First-principles data

ωB97M-V//ωB97X-D3(BJ) gives the AlH(NH2)⁻ + H dissociation channel of electron attachment to an isolated AlH2(NH2) molecule (remark: not checked against measurements) an Eth (thermochemical, 0 K) of 2.70 eV. PBE0-D3(BJ)//ωB97X-D3(BJ) predicts that electron-impact dissociative attachment of TaF5(PH3) gas forming TaF4(PH3) and F⁻ (remark: not checked against measurements) has an Eth (thermochemical, 0 K) of 2.81 eV. B2GP-PLYP-D3(BJ)//ωB97X-D3(BJ) gives the gas-phase ion-pair formation e⁻ + CrBr → Cr⁺ + Br⁻ + e⁻ (remark: not checked against measurements) an Eth (thermochemical, 0 K) of 6.85 eV. ωB97M-V//ωB97X-D3(BJ) predicts that electron-impact dissociative attachment of GaFCl2 gas forming GaCl2 and F⁻ (remark: not checked against measurements) has an Eth (thermochemical, 0 K) of 1.81 eV. ωB97M-V//ωB97X-D3(BJ) gives dissociative electron ionisation of an isolated GeI3 molecule giving neutral GeI2, I⁺ and 2 outgoing electrons (remark: not checked against measurements) an Eth (thermochemical, 0 K) of 11.28 eV. B2GP-PLYP-D3(BJ)//ωB97X-D3(BJ) predicts that the gas-phase reaction e + Al(CF3)Cl → CF3⁺ + AlCl + 2e (remark: not checked against measurements) has an Eth (thermochemical, 0 K) of 10.32 eV. r2SCAN-D4//ωB97X-D3(BJ) predicts that the gas-phase ion-pair dissociation e⁻ + AsH2I → AsH2⁺ + I⁻ + e⁻ (remark: not checked against measurements) has an Eth (thermochemical, 0 K) of 8.71 eV. CCSD(T)//ωB97X-D3(BJ) predicts that the gas-phase dissociative ionization e⁻ + InMe(nBu) → InMe⁺ + nBu + 2 e⁻ (remark: not checked against measurements) has an Eth (thermochemical, 0 K) of 8.32 eV. ωB97M-V//ωB97X-D3(BJ) predicts that electron-impact ion-pair formation from gas-phase BCl(NH2) yielding BCl⁺ and NH2⁻ (remark: not checked against measurements) has an Eth (thermochemical, 0 K) of 13.25 eV. B2GP-PLYP-D3(BJ)//ωB97X-D3(BJ) gives the gas-phase dissociative ionization e⁻ + TeCl3 → TeCl2 + Cl⁺ + 2 e⁻ (remark: not checked against measurements) an Eth (thermochemical, 0 K) of 14.46 eV. PBE0-D3(BJ)//ωB97X-D3(BJ) predicts that the gas-phase dissociative electron attachment e⁻ + BiMe3 → BiMe2 + CH3⁻ (remark: not checked against measurements) has an Eth (thermochemical, 0 K) of 2.22 eV. B2GP-PLYP-D3(BJ)//ωB97X-D3(BJ) predicts that the gas-phase dissociative ionization e⁻ + IrOBr3 → IrOBr2⁺ + Br + 2 e⁻ (remark: not checked against measurements) has an Eth (thermochemical, 0 K) of 10.98 eV. r2SCAN-D4//ωB97X-D3(BJ) gives the gas-phase dissociative electron attachment e⁻ + Zn(iPr)2 → Zn(iPr)⁻ + iPr (remark: not checked against measurements) an Eth (thermochemical, 0 K) of 1.55 eV. PBE0-D3(BJ)//ωB97X-D3(BJ) predicts that dissociative electron ionisation of an isolated SiHFCl2 molecule giving neutral SiHCl2, F⁺ and 2 outgoing electrons (remark: not checked against measurements) has an Eth (thermochemical, 0 K) of 23.80 eV. ωB97M-V//ωB97X-D3(BJ) gives the gas-phase ion-pair formation e⁻ + Sr(allyl) → Sr⁺ + allyl⁻ + e⁻ (remark: not checked against measurements) an Eth (thermochemical, 0 K) of 6.73 eV. ωB97M-V//ωB97X-D3(BJ) gives the gas-phase ion-pair dissociation e⁻ + LuBr2 → LuBr⁺ + Br⁻ + e⁻ (remark: not checked against measurements) an Eth (thermochemical, 0 K) of 7.60 eV. PBE0-D3(BJ)//ωB97X-D3(BJ) predicts that the WO2Cl⁻ + Cl dissociation channel of electron attachment to an isolated WO2Cl2 molecule (remark: not checked against measurements) has an Eth (thermochemical, 0 K) of 2.17 eV. ωB97M-V//ωB97X-D3(BJ) gives the gas-phase dissociative ionization e⁻ + NEt2 → NEt + C2H5⁺ + 2 e⁻ (parent molecule: diethylaminyl radical) (remark: not checked against measurements) an Eth (thermochemical, 0 K) of 11.14 eV. PBE0-D3(BJ)//ωB97X-D3(BJ) gives Pd⁻ production from gas-phase PdBr by electron attachment with Br atom loss (remark: not checked against measurements; includes a large, rough spin-orbit shift) an Eth (thermochemical, 0 K) of 1.97 eV. r2SCAN-D4//ωB97X-D3(BJ) predicts that the gas-phase electron-impact dissociative ionization e + PtBr2(CO)2 → PtBr(CO)2⁺ + Br + 2e (remark: not checked against measurements) has an Eth (thermochemical, 0 K) of 11.30 eV. r2SCAN-D4//ωB97X-D3(BJ) predicts that dissociative electron ionisation of an isolated HfF4 molecule giving neutral HfF3, F⁺ and 2 outgoing electrons (remark: not checked against measurements) has an Eth (thermochemical, 0 K) of 24.43 eV. r2SCAN-D4//ωB97X-D3(BJ) predicts that the Rh(CO)4⁻ + H dissociation channel of electron attachment to an isolated RhH(CO)4 molecule (remark: not checked against measurements) has an Eth (thermochemical, 0 K) of -0.13 eV. ωB97M-V//ωB97X-D3(BJ) gives the gas-phase ion-pair formation e⁻ + MgH(OMe) → Mg(OMe)⁺ + H⁻ + e⁻ (remark: not checked against measurements) an Eth (thermochemical, 0 K) of 9.60 eV. ωB97M-V//ωB97X-D3(BJ) gives the gas-phase dissociative ionization e⁻ + Mg(NH2)(NEt2) → Mg(NH2)⁺ + NEt2 + 2 e⁻ (remark: not checked against measurements) an Eth (thermochemical, 0 K) of 10.08 eV. CCSD(T)//ωB97X-D3(BJ) predicts that the gas-phase electron-impact dissociative ionization e + HONO → NO2⁺ + H + 2e (parent molecule: nitrous acid) has an Eth (thermochemical, 0 K) of 12.87 eV. B2GP-PLYP-D3(BJ)//ωB97X-D3(BJ) predicts that the gas-phase ion-pair formation e⁻ + InMe2F → InMeF⁺ + CH3⁻ + e⁻ (remark: not checked against measurements) has an Eth (thermochemical, 0 K) of 9.82 eV. r2SCAN-D4//ωB97X-D3(BJ) predicts that the process NO(g) + e⁻ → N⁺(g) + O(g) + 2e⁻ (remark: not checked against measurements) has an Eth (thermochemical, 0 K) of 21.26 eV. B2GP-PLYP-D3(BJ)//ωB97X-D3(BJ) gives the AsCl2⁻ + SH channel of dissociative attachment to AsCl2(SH) in the gas phase (remark: not checked against measurements; a ground state's spin is unsure) an Eth (thermochemical, 0 K) of 0.75 eV. PBE0-D3(BJ)//ωB97X-D3(BJ) gives the CHFCl⁻ + H dissociation channel of electron attachment to an isolated CH2FCl molecule (remark: not checked against measurements) an Eth (thermochemical, 0 K) of 3.09 eV. r2SCAN-D4//ωB97X-D3(BJ) predicts that the gas-phase dissociative ionization e⁻ + Ru(OMe)3 → Ru(OMe)2 + OCH3⁺ (rearranged) + 2 e⁻ (remark: not checked against measurements) has an Eth (thermochemical, 0 K) of 10.33 eV. ωB97M-V//ωB97X-D3(BJ) gives the gas-phase electron-impact dissociative ionization e + C2H3 → CH2C⁺ + H + 2e (parent molecule: vinyl radical) (remark: not checked against measurements) an Eth (thermochemical, 0 K) of 14.46 eV. B2GP-PLYP-D3(BJ)//ωB97X-D3(BJ) gives the gas-phase dissociative electron attachment e⁻ + Mo(O)EtCl → MoEtCl + O⁻ (remark: not checked against measurements; a ground state's spin is unsure) an Eth (thermochemical, 0 K) of 5.23 eV.